Calculated properties

Q: What does LDA give for HgSn4Se5 (I4/m) (remark: doubtful: it includes the strain energy of another functional's geometry)?
A: The energy of formation is -0.4 eV/atom.

Q: What does OFR2 give for VFeSb (P63/mmc) (remark: doubtful)?
A: The net moment is 0.5 μB/atom.